According to r2SCAN, a Zn atom (bonded to 4 O; 2.40 Å from the defect) at interstitial H (charge -1; as a hydroxyl; nearest metals Zn at 2.4 Å, Ga at 2.5 Å, Ga at 2.5 Å, Ga at 2.6 Å and Zn at 3.3 Å) in amorphous indium gallium zinc oxide with an atomic ratio of In:Ga:Zn = 2:1:3 (remark: not checked against measurements; a learned potential made the glass; metals trap two of the electrons, and in HSE06 such forms are almost never as stable as charge +1; includes a lasting rearrangement of the glass; without the cell's charged background, about 0.2 eV higher per unit of positive charge; with the core hole its sign may differ) has an initial-state Zn 1s core-level binding energy shift relative to the Zn average in the defect-free film of 0.18 eV and an initial-state Zn 1s core-level binding energy shift relative to the same atom in the defect-free structure of 0.24 eV.

At the r2SCAN level, a Zn atom (with a share of the trapped electrons; neighbours O at 1.90, 2.03 and 2.09 Å; nearest metal Zn at 2.43 Å; 2.95 Å from the defect) at interstitial H (charge -1; as a hydroxyl; nearest metals Zn at 2.5 Å, Zn at 2.5 Å, In at 2.7 Å, In at 2.9 Å and Zn at 3.0 Å) in In-Zn-O in the amorphous phase (In:Zn at. ratio 1:2) (remark: not checked against measurements; a learned potential made the glass; it may ionize in a larger cell; metals trap two of the electrons, and in HSE06 such forms are almost never as stable as charge +1; includes a lasting rearrangement of the glass; without the cell's charged background, about 0.2 eV higher per unit of positive charge; with the core hole its sign may differ) shows an initial-state Zn 1s core-level binding energy shift relative to the Zn average in the defect-free film of 0.64 eV and an initial-state Zn 1s core-level binding energy shift relative to the same atom in the defect-free structure of 0.35 eV.

At the r2SCAN level, a Zn atom (bonded to 4 O; 3.88 Å from the defect) at an O vacancy holding one H (charge -1; as H on metal; the missing O was bonded to 1 Ga and 3 Zn; nearest metals Ga at 1.6 Å, Zn at 1.8 Å, Zn at 2.1 Å, Zn at 2.7 Å and Ga at 3.2 Å) in Ga-Zn-O in the amorphous phase (Ga:Zn at. ratio 1:5) (remark: not checked against measurements; a learned potential made the glass; metals trap two of the electrons, and in HSE06 such forms are almost never as stable as charge +1; without the cell's charged background, about 0.2 eV higher per unit of positive charge; with the core hole its sign may differ) shows an initial-state Zn 1s core-level binding energy shift relative to the Zn average in the defect-free film of 0.10 eV and an initial-state Zn 1s core-level binding energy shift relative to the same atom in the defect-free structure of -0.14 eV.

According to r2SCAN, a Zn atom (bonded to 4 O; 2.34 Å from the defect) at interstitial H (charge +1; as a hydroxyl; nearest metals Zn at 2.3 Å, Zn at 2.4 Å, Zn at 2.5 Å, Zn at 2.6 Å and In at 2.8 Å) in amorphous In-Ga-Zn oxide (In:Ga:Zn = 1:3:6) (remark: not checked against measurements; a learned potential made the glass; includes a lasting rearrangement of the glass; without the cell's charged background, about 0.2 eV higher per unit of positive charge; with the core hole its sign may differ) has an initial-state Zn 1s core-level binding energy shift relative to the Zn average in the defect-free film of 0.43 eV and an initial-state Zn 1s core-level binding energy shift relative to the same atom in the defect-free structure of 0.14 eV.

According to r2SCAN, a Zn atom (bonded to 4 O; 2.60 Å from the defect) at interstitial H (charge -1; as a hydroxyl; nearest metals Ga at 2.3 Å, Zn at 2.4 Å, Zn at 2.6 Å, Zn at 2.7 Å and Zn at 3.0 Å) in Ga-Zn-O in the amorphous phase (Ga:Zn at. ratio 1:2) (remark: not checked against measurements; a learned potential made the glass; metals trap two of the electrons, and in HSE06 such forms are almost never as stable as charge +1; includes a lasting rearrangement of the glass; without the cell's charged background, about 0.2 eV higher per unit of positive charge; with the core hole its sign may differ) has an initial-state Zn 1s core-level binding energy shift relative to the Zn average in the defect-free film of 0.17 eV and an initial-state Zn 1s core-level binding energy shift relative to the same atom in the defect-free structure of 0.29 eV.

According to r2SCAN, a Zn atom (bonded to 4 O; 2.69 Å from the defect) at interstitial H (charge -1; as H on metal; nearest metals Ga at 1.6 Å, Zn at 1.7 Å, Zn at 2.7 Å, Ga at 2.7 Å and Ga at 3.2 Å) in Ga-Zn-O in the amorphous phase (Ga:Zn at. ratio 1:1) (remark: not checked against measurements; a learned potential made the glass; usually not the lowest form at this charge; includes a lasting rearrangement of the glass; without the cell's charged background, about 0.2 eV higher per unit of positive charge; with the core hole its sign may differ) has an initial-state Zn 1s core-level binding energy shift relative to the Zn average in the defect-free film of 0.03 eV and an initial-state Zn 1s core-level binding energy shift relative to the same atom in the defect-free structure of 0.00 eV.